Simulation summary

Formula	Space group	Theory	Crystallographic density Dx [g/cc]	Energy above the lowest-energy combination of other phases [meV/atom]	Atomisation energy per atom [eV/atom]
hexagonal BaSi3O4	P-62c	r2SCAN	3.89	592	5.43